First-principles data

When the reaction Hf-O + H2 → Hf-H + H-O of one molecule with one Hf-O bond in non-crystalline Hf$_{2}$Si$_{2}$O$_{5}$N$_{2}$ (at one 2.11 Å bond picked for a low product, with the attacked Hf bonded to 4 O and 2 N, and the leaving O to 3 Hf at angles of 91° and 122° to the bond, at the transition state) is calculated with r²SCAN+rVV10 (remark: a learned potential made the glass), the QTAIM charge of the attacked Hf center is 2.44 e, the q$_{Bader}$(leaving O) is -1.23 e, the Bader charge q of the attacking H from the incoming molecule is -0.32 e and the Bader charge of the transferred hydrogen is 0.27 e.